Simulation summary

the NbTaTi3(1 1 0) surface [C2/m] (d_slab = 6.4 Å) was studied in DFT (PBEsol), where its density of states within about 0.2 eV of the Fermi level equals 1.608 states/eV per atom. Within DFT (PBEsol), a (110) film of MgCu2In (about 11 Å thick, with Zn for the outermost Cu) (remark: doubtful) is found to have a density of states within about 0.2 eV of the Fermi level of 0.315 states/eV per atom. Within r2SCAN+SOC, Mo4W2Nb3 [P-3m1] (remark: doubtful) is found to have a density of states within about 0.2 eV of the Fermi level of 0.509 states/eV per atom. The (110) surface of Ru4FeGa5 [P4/mmm] (8.4 Å film) was studied in HSE06 hybrid DFT, where its density of states within about 0.2 eV of the Fermi level equals 0.381 states/eV per atom, its spin polarisation near the Fermi level equals -12.96 % and its largest spin moment on one atom equals 3.051 μB. the Pd2Ca4N(1 0 0) surface [I4/mmm] (d_slab = 7.0 Å) was studied in r2SCAN meta-GGA (remark: doubtful: the k-mesh, or the interpolation on it, may be too coarse), where its density of states within about 0.2 eV of the Fermi level equals 0.356 states/eV per atom. In3HfSc2 [P4/mmm] was studied in r2SCAN+D3(BJ)-ATM, where its density of states within about 0.2 eV of the Fermi level equals 0.859 states/eV per atom. Within r2SCAN meta-GGA, the (101) surface of Ti2Ge [I4/mcm] (3.9 Å film) is found to have a density of states within about 0.2 eV of the Fermi level of 1.238 states/eV per atom. ScTiSi [P4/nmm] was studied in vdW-DF-cx, where its density of states within about 0.2 eV of the Fermi level equals 0.864 states/eV per atom. the Sn4Ni(1 0 0) surface [P4/nbm] (d_slab = 9.4 Å) was studied in HSE03, where its density of states within about 0.2 eV of the Fermi level equals 0.358 states/eV per atom. Within DFT (PBEsol), the (100) surface of NpIr2Si2 [P4/nmm] (8.2 Å film) (remark: not the ground state) is found to have a density of states within about 0.2 eV of the Fermi level of 1.891 states/eV per atom, a spin polarisation near the Fermi level of 70.89 % and a largest spin moment on one atom of 3.533 μB. An isolated sheet of CrSb3S8 [R-3m] (1 layer thick) was studied in r2SCAN+rVV10, where its density of states within about 0.2 eV of the Fermi level equals 0.281 states/eV per atom, its spin polarisation near the Fermi level equals 2.72 % and its largest spin moment on one atom equals 2.560 μB. Within DFT-LDA, the W2Ti(1 1 0) surface [I4/mmm] (d_slab = 11.1 Å) is found to have a density of states within about 0.2 eV of the Fermi level of 0.938 states/eV per atom. Within HSE06 hybrid DFT, the Al3CoRu2(10-10) surface [P-3m1] (d_slab = 10.8 Å) is found to have a density of states within about 0.2 eV of the Fermi level of 0.332 states/eV per atom. the Zn2Fe(0 0 1) surface [Cmcm] (d_slab = 4.2 Å) was studied in DFT (PBEsol) (remark: doubtful), where its density of states within about 0.2 eV of the Fermi level equals 0.937 states/eV per atom. Within DFT (PBEsol), the CuSrGe(1 1 0) surface [I4_1md] (d_slab = 6.1 Å) is found to have a density of states within about 0.2 eV of the Fermi level of 0.773 states/eV per atom. the ZnRu4V3(11-20) surface [R-3m] (d_slab = 10.5 Å) was studied in r2SCAN meta-GGA, where its density of states within about 0.2 eV of the Fermi level equals 0.650 states/eV per atom.